First-principles data

We ran HSE06 on r2SCAN geometries on an O atom (bonded to 1 In and 3 Zn; 2.39 Å from the defect) at an O vacancy holding one H (charge -1; as H on metal; the missing O was bonded to 2 In and 2 Zn; nearest metals In at 1.9 Å, Zn at 2.1 Å, Zn at 2.1 Å, In at 2.2 Å and Zn at 3.5 Å) in amorphous In-Zn mixed oxide with a molar In-to-Zn ratio of 1:2 (remark: such values missed their lab check; a learned potential made the glass; it may ionize in a larger cell; metals trap two of the electrons, and in HSE06 such forms are almost never as stable as charge +1) and found that its quadrupole coupling C_Q of ¹⁷O is -2.38 MHz.
When an O atom (bonded to 2 Ga and 1 Zn at 1.82 to 1.95 Å) in amorphous In-Ga-Zn oxide (In:Ga:Zn = 1:2:1) (defect-free, quenched sample 7) is calculated with HSE06 on r2SCAN geometries (remark: such values missed their lab check; a learned potential made the glass), the quadrupole coupling C_Q of ¹⁷O is -5.08 MHz.